Calculated properties

MACE-MPA-0 (machine-learned potential) gives InAlSc4N6 in Cm a G_VRH of 135.2 GPa, an isotropic Young's modulus in the Voigt–Reuss–Hill (VRH) scheme of 331.6 GPa, a highest Gamma-point phonon wavenumber of the calculated cell of 630.7 cm⁻¹ and an energy relative to the composition-weighted average of Sc2AlN3 and Sc2InN3 in their C2/m forms of -1.058 meV/atom.
SevenNet-l3i5 (machine-learned potential) gives neutral interstitial O in Zr3Si3N8 in R3 (28-atom cell, chemical potentials of the pure elements) a formation energy of -0.74 eV.
rSCAN predicts that the (11-20) surface of Al2NP in R3m (6.9 Å film) (remark: doubtful: it includes the strain energy of another functional's geometry) has a surface formation energy of 0.56 J/m2.
DFT-LDA predicts that an Au dopant on a Pt site in MnP-type platinum silicide (1/16 substitution) has a mean density of states in a window of roughly ±0.4 eV centred on EF of 0.255 states/eV per atom.
DFT (PBEsol) gives a Cu dopant on a Ni site in Ni2ThB2C in I4/mmm (1/10 substitution) a substitution energy of 0.79 eV.
TPSS gives ordered W0.75Mo0.25Si2 in Immm a mean density of states in a window of roughly ±0.4 eV centred on EF of 0.126 states/eV per atom.
PBE+U gives MgV2O6 in Amm2 (remark: doubtful) a directionally averaged hole effective mass (harmonic mean) of 2.485 m_0.
HSE06 hybrid DFT predicts that MnK6Cl8 in Fm-3m has a magnetic moment per atom of 0.33 μB per atom.